{"compound": "Al0.108Ga0.892P", "space_group": "#216", "system": "random mixed crystal", "method": "HSE06", "calculated band gap with SOC [eV]": 2.25, "smallest direct gap among the calculated k-points [eV]": 2.91, "calculated bowing constant of the band gap [eV]": 0.00}